Simulation summary

cubic diamond (carbon), Cu on a lattice site, charge -2, spin 1/2, about Cs symmetry, nucleus: C with 4 C at 1.49 to 1.56 Å, 2.6 Å from the atom with the most spin, mean of 3 alike | r2SCAN on HSE06 geometries (remark: in a test radical the isotropic part was over 25% off the all-electron value) | ¹³C isotropic hyperfine parameter a_iso: -14.7 MHz | b(¹³C) (where A∥ = a + 2b): 0.70 MHz
4H-carborundum, interstitial H atom neighboring B at the Si position, 4H polytype, charge -1, spin 1/2, on the hexagonal site of Si, about C3v symmetry, nucleus: C with 4 Si at 1.88 to 1.91 Å, 4.33 Å from the atom with the most spin, mean of 3 alike | PBEsol on HSE06 geometries | ¹³C isotropic hyperfine parameter a_iso: 28.8 MHz | b(¹³C) (where A∥ = a + 2b): 1.28 MHz | N↑ − N↓ in the atom's Voronoi cell: 0.017 electrons